Simulation summary

Ti2NbC, (100)-oriented film, roughly 10 angstroms thick, using the ordered phase's crystallographic axes, outermost titanium atoms replaced by chromium
functional: HSE12s
magnetic moment: 0.43 μ_B/atom